Simulation summary

According to r2SCAN+rVV10, a Li(110)/Pt3Ge2(001) junction has a work of separation per unit area of 2.46 J m⁻², a shortest nearest-neighbor distance across the interface of 2.42 Å and a Φ(Li) − Φ(Pt3Ge2) of -1.63 eV.

According to r2SCAN+rVV10, a tetragonal YSi2(001)/PbTe(100) junction (remark: this method failed a lab check: work of separation) has a work of separation per unit area of 0.486 J m⁻².

At the r²SCAN level, CuIn3P2S2 (space group P-4m2) shows a K_0 of 70 GPa.

At the HSE06 with r2SCAN's spin-orbit shift level, the 2D heterostructure LaOBr/MoTe2 shows a calculated bandgap of MoTe2 of 1.37 eV and a calculated bandgap of LaOBr of 5.54 eV.

According to r2SCAN+rVV10, a Nb3Te(110)/TiN(100) junction has a work of separation per unit area of 2.95 J m⁻², a shortest nearest-neighbor distance across the interface of 2.04 Å and a Φ(Nb3Te) − Φ(TiN) of 0.766 eV.

According to r2SCAN+rVV10, an AlAs(110)/PbS(100) junction has a work of separation per unit area of 0.488 J m⁻², a shortest nearest-neighbor distance across the interface of 2.35 Å and an interface dipole (ID) of 1.22 eV.

At the r2SCAN+rVV10 with HSE06 band edges level, the TiAl(101)/CdAs2(110) contact (remark: this method failed a lab check: a barrier's change between two metals on one substrate) shows an electron injection barrier of 0.0815 eV and a hole injection barrier of 0.828 eV.

According to r2SCAN+rVV10, a hexagonal C(0001)/InGaAs2(100) [zincblende (110)] junction has a shortest nearest-neighbor distance across the interface of 3.47 Å and an interface dipole (ID) of -0.365 eV.